compound; case; functional; remark; result
gaseous SbCl2(NiPr2); name: dichloro(diisopropylamido)antimony; binary-encounter-Bethe (BEB) theory on G0W0 levels//ωB97X-D3(BJ); this method missed its lab check; peak value of the total electron ionisation cross-section Q_ion 31.2 Å²
gaseous SiHFBr2; name: dibromofluorosilane; binary-encounter-Bethe (BEB) theory on G0W0 levels//ωB97X-D3(BJ); this method missed its lab check; peak value of the total electron ionisation cross-section Q_ion 12.0 Å²
gaseous InCl2(hmds); name: (bis(trimethylsilyl)amido)dichloroindium; binary-encounter-Bethe (BEB) theory on Hartree-Fock orbitals with an ωB97M-V threshold; this method missed its lab check; peak value of the total electron ionisation cross-section Q_ion 33.6 Å²
gaseous PH2(OiPr); name: isopropoxyphosphine; binary-encounter-Bethe (BEB) theory on Hartree-Fock orbitals with an ωB97M-V threshold; this method missed its lab check; peak value of the total electron ionisation cross-section Q_ion 13.1 Å²
gaseous Sn(SH); name: (sulfanyl)tin; binary-encounter-Bethe (BEB) theory on G0W0 levels//ωB97X-D3(BJ); this method missed its lab check; peak value of the total electron ionisation cross-section Q_ion 9.69 Å²
gaseous ZnMeF; name: fluoro(methyl)zinc; binary-encounter-Bethe (BEB) theory on G0W0 levels//ωB97X-D3(BJ); this method missed its lab check; peak value of the total electron ionisation cross-section Q_ion 7.29 Å²
gaseous LaEt3; name: triethyllanthanum; binary-encounter-Bethe (BEB) theory on Hartree-Fock orbitals with an ωB97M-V threshold; not checked against measurements; "peak value of the total electron ionisation cross-section Q_ion 24.0 Å²; electron energy at the ionization cross section maximum 68 eV"
gaseous Zn(OiPr)2; name: diisopropoxozinc; binary-encounter-Bethe (BEB) theory on Hartree-Fock orbitals with an ωB97M-V threshold; this method missed its lab check; peak value of the total electron ionisation cross-section Q_ion 21.1 Å²